Q: What does r²SCAN give for Re diffusion in bulk fcc Rh (remark: this method missed its lab check; not relaxed in its magnetic state)?
A: The substitutional rhenium–rhodium vacancy pair energy relative to the most stable rhenium state there is 1.76 eV.

Task: estimate the RPBE//rev-vdW-DF2 result for SiCl4 adsorbed on Ni/Si-terminated NiSi(111) precovered with 1.9 Me-amd per nm² (1.54 nm² cell, Me-amd: N,N'-dimethylacetamidinate) (remark: the same calculation in rev-vdW-DF2 missed its lab check on clean surfaces; the search may have missed a lower arrangement of the layer).
Answer: adsorption energy (negative values indicate binding) 0.49 eV

Task: estimate the RPBE on rescaled rev-vdW-DF2 geometries result for Si/Ti-terminated Ti5Si3(0001) with one Ti atom 5.1 Å below the surface replaced by Mo (remark: the same calculation in rev-vdW-DF2 missed its lab check on pure metals).
Answer: reaction energy ΔE for host + Mo(s) → Mo-substituted host + Ti(s) 0.73 eV

Q: What does LAK on r2SCAN geometries give for an O atom (bonded to 2 In and 1 Ga at 1.85 to 2.09 Å) in amorphous indium gallium oxide with an atomic In:Ga ratio of 2:1 (defect-free, melt-quenched sample 8) (remark: such values missed their lab check; a learned potential made the glass)?
A: The ¹⁷O quadrupole coupling C_Q (eQV_zz/h) is 4.94 MHz.

Task: estimate the r2SCAN+rVV10//rev-vdW-DF2 result for the reaction SiH2I2* → SiHI2* + H* on Si-terminated CoSi2(111) precovered with 2.7 Me-amd per nm² (1.49 nm² cell, Me-amd: N,N'-dimethylacetamidinate) (remark: not checked against measurements; the layer rearranges into a lower form than its reference; the layer rearranges into a higher form than its reference, and a lower one may exist; the layer has a lower arrangement that the search missed).
Answer: reaction energy with each species adsorbed separately -0.77 eV

Task: estimate the r2SCAN+rVV10 on rev-vdW-DF2 geometries result for an ordered monolayer of the phosphonic acid C4H11O3P (R-PO(OH)2 → RPO3H* + ½ H2, R = butyl) on clean Cu(110) (areal density 3.72 nm⁻², 1-molecule supercell) (remark: not checked against measurements; a thicker slab binds a little more weakly).
Answer: ΔE_rxn per molecule (vs uncoated surface + gas, negative if favourable) -2.61 eV

Q: What does LC-ωPBE-D3(BJ)/SMD//B3LYP-D4 give for HF2⁻ attack on a ScCl2(H2O)-OSc(OH)2(H2O) cluster representing Sc2O3 with Sc–O bond rupture in aqueous medium (alternative path (not the lowest found) with the incoming ligand adding to the metal first, 3 extra explicit waters, 1 M etchant) (remark: this method missed its lab check; the metal has fewer neighbors than in many solids, so may react far more easily than its film; the metal may hold too few waters; ωB97M-V's barriers on metals are below measured ones; forms with a further bridge, which can be much lower, were left out)?
A: The Gibbs energy of activation at 25 °C taken as the largest increase from the reactants or any preceding minimum is 51.4 kJ mol⁻¹.

Q: What does r2SCAN + Landauer transport give for the F-decorated (20-21)[1-210] symmetric tilt grain boundary in hcp Ru (occupying Ru lattice sites, 4.18 solutes per nm²) (remark: this method missed its lab check on pure metals' clean boundaries; the solute changed the boundary's structure; may not be converged)?
A: The RA_doped − RA_clean is 0.264 fΩ m², the specific resistance (resistance × area) is 0.730 fΩ m², the electron reflection coefficient R (mean) is 52.3 % and the ballistic Landauer conductance per unit area is 0.7161 ×10¹⁵ S/m².

Q: What does r²SCAN give for an O atom (bonded to 1 In, 1 Ga and 2 Zn; 2.97 Å from the defect) at interstitial H (charge +1; as a hydroxyl; nearest metals Zn at 2.3 Å, Zn at 2.5 Å, Zn at 2.8 Å, Ga at 3.1 Å and Zn at 3.1 Å) in amorphous In-Ga-Zn-O (In:Ga:Zn = 3:1:2) (remark: not checked against measurements; a learned potential made the glass; without the cell's charged background, about 0.2 eV higher per unit of positive charge; with the core hole its sign may differ)?
A: The initial-state O 1s core-level binding energy shift relative to the O average in the defect-free film is 0.39 eV and the initial-state O 1s core-level shift (CLS) from the same atom's binding energy in the pristine structure is -0.19 eV.

Q: What does optB88-vdW//rev-vdW-DF2 give for the surface step Al(CH3)2(C5H5)* → Al(CH3)(C5H5)* + CH3* on CoAl(110), Al/Co-terminated (remark: the same calculation in rev-vdW-DF2 missed its lab check; an adsorbate's ring lies on the surface, and has nearly left its metal; no saddle, as the path falls straight to the products; the top lies below the separated reactants or products)?
A: The maximum energy along the proposed reaction path, relative to the adsorbed reactant is -0.21 eV.

Task: estimate the r2SCAN+rVV10 result for the reaction O-H* + O-ZnEt* → (O)2Zn* + C2H6 (later ligand exchange; following O-H* + ZnEt2 → O-ZnEt* + C2H6; the grafted Zn is bonded to one O and two OH of the surface) on β-phase Ga2O3(010) surface after hydroxylation, with areal densities of 5.8 nm⁻² for terminal OH and 5.8 nm⁻² for bridging OH (lateral cell area of 1.37 nm²).
Answer: zero-point energy difference between transition state and initial state -0.12 eV and difference in zero-point energy between the separated products and the reactant state (products minus reactant) -0.02 eV

Q: What does r2SCAN on HSE06 geometries give for the Fe(B) defect in BN (boron nitride) [#216] (charge 0, spin 5/2, about Td symmetry, nucleus: B with 4 N at 1.56 Å, 3.61 Å from the atom with the most spin, mean of 6 alike)?
A: The ¹¹B quadrupolar coupling constant CQ is -0.05 MHz and the Voronoi spin population of the atom is 0.000 electrons.

Task: estimate the PBE0-D3(BJ)/SMD//B3LYP-D4 with no outer waters result for the aqueous half-reaction [WO2Cl(OH)3]²⁻ + H⁺ + e⁻ ⇌ [WOCl(OH)4]²⁻ (remark: the same calculation in ωB97M-V/SMD missed its lab check; the method's mean absolute error on like measurements is 0.38 V).
Answer: standard reduction potential vs. SHE -0.67 V

Q: What does r2SCAN with HSE06 band edges give for the Ir(Al) defect in ordered Ga0.125Al0.875N [#8] (ordered alloy, Wyckoff position 4b coordinated by 4 N atoms at 1.89 Å on average, in the growth limit that minimizes the defect formation energy, with Ir and Al chemical potentials of -0.98 and -2.23 eV referenced to the pure elements) (remark: an unsure finite-size correction; not checked against measurements)?
A: The E_form at the VBM (q = +3) is 2.76 eV, the E_form at the VBM (q = -3) is 19.21 eV and the E_form at the VBM (q = -4) is 24.82 eV.

Task: estimate the harmonic transition-state theory on rev-vdW-DF2 result for the reaction Zr(CH3)2Cp2* → Zr(cyclo[CCHCHCHCH])(CH3)2(Cp)* + H* on Si-terminated ZrSi2(021) (axes c < a < b) (remark: this method missed its lab check on barriers; a lower path, on which other bonds change too, may exist).
Answer: log10 of the forward rate coefficient in s⁻¹ at 200 °C 1.1, log10 of the forward rate coefficient in s⁻¹ at 300 °C 3.0, log10 of the forward rate coefficient in s⁻¹ at 400 °C 4.2, lg(k_rev/s⁻¹) at 300 °C, site-normalised, unit coverages -3.2 and base-10 logarithm of the reactive sticking coefficient at 300 °C -5.3

Task: estimate the r²SCAN result for a Si dangling bond (backed by three Si, a centre of the Pb family) with Sb in place of the Si near the interface of SiO2/Si(001) (model 3) (depth in Si = 0.9 Å, relative to interface 1) (remark: one site in one model; shallow levels aren't counted).
Answer: q for all EF within the Si band gap 0.00 e

Task: estimate the r2SCAN+rVV10 result for the reaction Pb* + 2 F* + 2 Si(CH3)3(OCH3)(g) → Pb vacancy + Pb(OCH3)2(g) + 2 SiF(CH3)3(g) at a top Pb atom (originally bonded to 7 F) on β-PbF2(111) (1.35 nm² cell) (remark: this method missed its lab check on which materials etch; may include a rearrangement of the surface; the vacancy's form may be peculiar to r2SCAN+rVV10).
Answer: ΔE_rxn per atom removed (overall reaction) 2.74 eV

Task: estimate the r²SCAN result for the W(C) defect in 4H-carborundum (4H crystal, +2 charged defect, W relaxes away from the C h-site, interstitial-like with an adjacent vacancy).
Answer: W displacement from the ideal lattice site 1.51 Å

Task: estimate the r2SCAN+rVV10 with PBEsol's Born charges and ε∞ result for rutile TiO2 with 1 Zn substituting for Ti and 1 Zn interstitial per 8 formula units (minimum-energy configuration among those tried, relaxed to σ = 0, SG P1, ideal rutile axes a ≤ b, one domain, 0 K, constant strain) (remark: this method missed its lab check; functionals give different forms of the rutile cell; a very soft mode makes the permittivity uncertain along one axis; functionals disagree over twofold along one direction; functionals disagree on whether it's polar; the cell is polar, so this may be a frozen ferroelectric's response; undoped rutile TiO2 comes out much too soft).
Answer: minimum principal static relative permittivity 62.3, intermediate principal static dielectric constant 94.1 and largest principal static dielectric constant 228

Task: estimate the rev-vdW-DF2 result for SiH3Br adsorbed on Si/Ti-terminated C54-TiSi2(131) (axes a < b < c) (remark: some starts fell apart, so it may be short-lived).
Answer: ΔE_ZPE,ads -0.01 eV, net atoms-in-molecules (AIM) charge of the adsorbate -0.78 e, adsorption-induced work function change at a coverage of one adsorbate per 1.11 nm² 0.30 eV and highest harmonic wavenumber of the adsorbate 2133 cm⁻¹

Q: What does RPBE on rescaled PBEsol geometries give for the step along [011] on the (100) surface of Ni [Fm-3m] (unreconstructed, one layer high, from the vicinal (7 -1 1) surface with terraces 8.6 Å wide) (remark: such dipoles came out smaller than the few measured ones)?
A: The electric dipole moment of one repeat length of step (positive for work function change ΔΦ < 0) is 0.070 D.

Q: What does r2SCAN+rVV10 give for a Zn atom (in CH2Zn; bonded to C, and to O of the surface) of the adsorbed product of the step O-ZnMe* + H → O-Zn(CH2)* + H2 (earlier: ZnMe2 binds at O-H and loses Me as CH4) on α-cristobalite SiO2(101) slab with single (Q3) silanols at a coverage of 4.9 nm⁻² (adsorbate coverage of 0.61 per nm²) (remark: the product may have lower forms)?
A: The zinc–carbon bond length is 1.87 Å, the r(Zn_ads–O_surf) is 1.82 Å and the vertical distance above the highest heavy atom of the adsorbate-free surface is 0.9 Å.

Q: What does DFT-LDA give for zinc blende GaN with Ca on 8.33% of the cation sites and Nb on 4.17% of the cation sites (stress-free, one quasi-random Ga42Ca4Nb2N48 cell) (remark: not checked against measurements)?
A: The E − Ewz is 63.4 meV per formula unit.

Task: estimate the B2GP-PLYP-D3(BJ)//ωB97X-D3(BJ) result for the gas-phase ion-pair formation e⁻ + Y(NMe2)3 → Y(NMe2)2⁺ + NMe2⁻ + e⁻ (remark: not checked against measurements).
Answer: 0 K thermochemical threshold energy 8.25 eV

Task: estimate the harmonic transition-state theory on r2SCAN+rVV10//rev-vdW-DF2 result for the reaction Hf(NH2)(HI)I3* → Hf(NH2)I3* + HI* on Hf/N-terminated HfN(100) (remark: the same calculation in rev-vdW-DF2 missed its lab check on barriers; freeing the products takes more than this barrier; only an estimate, as no saddle converged; a reactant or product has no intact minimum).
Answer: log10 of the forward rate coefficient in s⁻¹ at 200 °C 10.4, log10 of the forward rate coefficient in s⁻¹ at 300 °C 10.7 and log10 of the forward rate coefficient in s⁻¹ at 400 °C 11.0

Q: What does ωB97M-V/SMD//B3LYP-D4 give for the first intermediate in the aqueous cleavage of the Ta-O bond of TaO(OH)2-OTaO(OH)2 (a cluster model of Ta2O5) by HF2⁻ (3 further explicit waters, etchant at 1 mol/L, a path on which the metal first binds the new group; at this point: with the bond whole and a new group other than water on the metal)?
A: The Wiberg bond index (WBI) for the Ta-O bond to the departing group is 0.48.

Q: What does DD-PBE0 on HSE06 geometries give for the Si(Al) defect in theta-aluminum(III) oxide (charge 0, spin 1/2, on the Al site with 4 O at a mean 1.77 Å, about C1 symmetry, nucleus: O with 3 Al at 1.77 to 1.85 Å, 3.22 Å from the atom with the most spin) (remark: this charge is never the stable one)?
A: The ¹⁷O Fermi contact term is -44.9 MHz, the anisotropic part b of the ¹⁷O hyperfine interaction (A∥ = a_iso + 2b) is -4.00 MHz, the ¹⁷O quadrupole coupling constant is 2.88 MHz and the Voronoi spin population of the atom is 0.037 electrons.

Task: estimate the HSE06-D3(BJ)//r2SCAN+rVV10 result for the reaction O-H* + InMe3 → O-InMe2* + CH4 (first ligand exchange) on hydroxylated m-HfO2(-111) with 2.3 terminal and 2.3 bridging OH groups per nm² (lateral cell area of 1.31 nm²) (remark: not checked against measurements).
Answer: binding energy before reaction (negative if bound) -1.42 eV, reaction energy ΔE, separated reactants → separated products -1.76 eV, reaction energy ΔE, separated reactants → separated products, at the most favorable site found -2.24 eV, energy of reaction from isolated reactants to adsorbed products, before any product desorbs -2.05 eV and energy needed to release the adsorbed product into the gas phase 0.29 eV

Task: estimate the GGA-PBEsol result for a single Mg atom adsorbed on Au(100) (remark: the same calculation in r2SCAN+rVV10 missed its lab check on barriers).
Answer: Ea for hopping along the fast-diffusion direction 0.677 eV and surface exchange barrier 0.367 eV

Task: estimate the HISS result for Se on O's site in monoclinic ZrO2 [P21/c] (on the O site with 3 Zr neighbours at a mean 2.09 Å, net spin 1 μB at charge +1 and 0 μB at charge 0) (remark: it has rearranged away from the named sites; one charge is never the lowest (negative U); the host also self-traps holes; such values missed their lab check).
Answer: vertical emission energy for radiative hole capture at charge state 0 1.42 eV and vertical absorption energy for exciting a valence band electron to the defect at charge +1 3.85 eV

Q: What does r2SCAN+rVV10 give for the etch step Cl2(g) → Cl (on a further Ge) + Cl (on a further Ge), with the surface's Ge-Ge and Ge-Ge parted, and Ge-H formed (the first reaction of Cl2 near the Ge-Ge back bond of (*Ge)GeCl3; once the site has reacted with 2 HCl) on H/Ge(111) at a coverage of one H on every top-layer Ge atom (1.25 nm² slab model)?
A: The TS bond distance of the Cl–Cl bond cleaved in the reaction is 2.62 Å.

Q: What does HSE give for the (Si(Al)–Hf(Al)) defect complex in AlN (aluminium nitride) (charge -1, spin 1/2, about Cs symmetry, nucleus: N with 1 Si at 1.85 Å, 3 Al at 1.86 to 1.93 Å and 1 Hf at 2.93 Å, 2.93 Å from the atom with the most spin)?
A: The integrated p spin density inside the atomic PAW sphere is 0.017 electrons.